HSE06 with charge correction, band edges from PBE+U corrected to HSE06 run on Ga₁₆In₂₀N₃₆:Hg (400 nm thick, background doping 1e18 cm⁻³) finished: level above the valence edge = 0.7062 eV
PBE run on O-bridged Si dimer terminated by F (left) and CN (right) finished: strain and crowding energy = 0.35 eV per dimer, ionisation energy = 7.67 eV